the (11-20) wurtzite HgTe surface in No. 186 (4.6 Å thick film) was studied in GGA-PBEsol, where its VBM depth below vacuum equals 5.19 eV. Experimentally, HgTe (F-43m) has an ionisation energy of 5.5 eV (photoelectric threshold).
A sheet of WMoSe4 in Pmmn (4 layers) was studied in LDA, where its VBM depth below vacuum equals 5.31 eV.
the (11-20) HgSnCO surface in No. 160 (3.6 Å thick film) was studied in r²SCAN, where its VBM depth below vacuum equals 5.40 eV.
Within GGA-PBEsol, the (010) P2Te3 surface in No. 62 (3.8 Å thick film) is found to have a VBM depth below vacuum of 5.03 eV.